When the reaction O-[C3H9Si]* + HfCl4 → O-HfCl3* + [C3H9Si]Cl at a full inhibitor layer of (dimethylamino)trimethylsilane (bound by SiMe3(NMe2) + H* → SiC3H9* + C2H7N; 2.7 per nm²) on non-crystalline Al₂O₃ with 7.2 surface OH groups per square nanometer (1.11 nm² surface unit cell, gas-phase pressure of 10 Pa) is calculated with transition-state theory on HSE06-D3(BJ)//r2SCAN+rVV10 (remark: not checked against measurements; one patch of a glass that a learned potential made; the slab has a lower form; with estimated vibrations), the log10 of the rate constant of the reaction from the adsorbed state in s⁻¹ (250 °C) is 0.3.
When an O atom (bonded to 1 In, 1 Ga and 2 Zn at 1.89 to 2.47 Å) in amorphous In-Ga-Zn oxide (In:Ga:Zn = 2:1:1) (defect-free, quenched sample 6) is calculated with HSE06 on r2SCAN geometries (remark: such values missed their lab check; a learned potential made the glass), the quadrupole coupling C_Q of ¹⁷O is 4.75 MHz.
We ran r2SCAN+rVV10 on the reaction Si-N + H2O → Si-OH + H-N of one molecule with one Si-N bond in hydrogenated amorphous silicon carbon nitride (SiCN:H) with 39 at.% H (model composition Si₃₆N₂₂C₂₈H₅₄) (at one 1.79 Å bond picked for a low product, with the attacked Si bonded to 4 N, and the leaving N to 3 Si at angles of 112° and 127° to the bond, at the transition state) (remark: the glass is a bond-switching model) and found that its imaginary wavenumber with the rest of the glass held still is 1185 cm-1, its distance from the attacked Si to the leaving N is 1.96 Å, its distance from the attacked Si to the molecule's O is 1.84 Å, its distance from the molecule's O to the transferred H is 1.29 Å and its distance from the leaving N to the transferred H is 1.25 Å.
When the gas-phase dissociation CFClBr⁻ → CClBr⁻ + F is calculated with ωB97M-V//ωB97X-D3(BJ) (remark: not checked against measurements), the dissociation energy at 0 K is 4.69 eV.